Computed values

P63/m Ba4Ta2O9(10-10) on Fddd InOF(101) by r2SCAN+rVV10 with HSE06 band edges -> valence band offset (Ba₄Ta₂O₉ relative to InOF) 1.96 eV, conduction band offset (Ba₄Ta₂O₉ relative to InOF) 4.41 eV
F-43m InP(100) on F-43m CuBr(100), fit 2 by HSE06 (remark: not checked against measurements) -> valence band offset (InP relative to CuBr) -0.58 eV, conduction band offset (InP relative to CuBr) -1.37 eV